| compound | case | method | remark | O-C distance at the transition state (a bond that the reaction forms) [Å] | Si-O distance at the transition state (a bond that the reaction breaks) [Å] | lower bound on the transition state's imaginary frequency [cm-1] |
|---|---|---|---|---|---|---|
| F/α-cristobalite SiO2(101) at a coverage of 4.9 nm⁻² | etch step (*O)2SiF2 + CF3(g) → (*O)SiF2• + *OCF3 (CF3• breaking the Si-O back bond, from the O side; once the site has reacted with 1 HF), 1.63 nm² cell | r2SCAN+rVV10 | other bonds change too | 2.04 | 1.73 | 249 |